Computed values

At the DFT-PBE level, MgZnSe2 [P3m1] shows an orientationally averaged effective hole mass (harmonic average) of 0.385 m0.
At the DFT (LDA) level, GaAl2Sb3 [P3m1] shows an orientationally averaged effective hole mass (harmonic average) of 0.119 m0.
According to DFT-PBEsol, monoclinic ZrO2 [P21/c] (+2% uniaxial strain along [001]) (remark: doubtful) has an orientationally averaged effective hole mass (harmonic average) of 2.671 m0.
At the DFT-PBE level, MgZn3O4 [Pmm2] (ε_[100] = -0.8%, uniaxial) (remark: doubtful) shows an orientationally averaged effective hole mass (harmonic average) of 0.607 m0.
According to r²SCAN+rVV10, NiPSe3 (nickel phosphorus triselenide) [R3] (-0.75% (0001) biaxial strain) has an orientationally averaged effective hole mass (harmonic average) of 1.125 m0, a largest local spin magnetic moment μ_spin of 1.281 Bohr magnetons, a ΔE vs. the undeformed cell of 1.303 meV/atom and an average of the two in-plane principal stresses (tension taken as positive) of -1.246 GPa.
At the GFN1-xTB (tight binding) level, HfSi2N4 [Imma] shows an orientationally averaged effective hole mass (harmonic average) of 0.890 m0.
At the DFT-PBEsol level, GaAl4P2Sb3 [R3m] (remark: doubtful: the gap is so narrow that the bands may be inverted) shows an orientationally averaged effective hole mass (harmonic average) of 0.174 m0.
According to SCAN, β-lutetium disilicate has an orientationally averaged effective hole mass (harmonic average) of 2.670 m0.